| compound | space group | theory | formation energy [eV per atom] |
|---|---|---|---|
| RbIn3S5 | P2/m, No. 10 | HSE06 | -0.86 |